Calculated properties

| compound | symmetry | system | functional | lowest zone-center optical phonon frequency (negative if imaginary) [1/cm] |
|---|---|---|---|---|
| CdHg3Se4 | No. 160 | at 0.5 GPa | GAM | 19.28 |
| B11 AgTi | No. 129 | +2.4% uniaxial strain along [110] | BEEF-vdW | 81.49 |
| CuGa3Sb2Se2 | P-4m2 | on the lattice of CuGa3As2Se2 | PET-OMat-S (machine-learned potential) | 18.93 |
| CuGaNi2 | No. 123 | +4.5% shear strain between [110] and [001] | PBEsol | 159.0 |